Simulation summary

Q: What does DFT-r2SCAN give for In-site Ge (Ge_In) in ordered In0.5Al0.5P in P-4m2, tetragonal?
A: The Q_Bader(Ge), q = +1 is 0.79 e.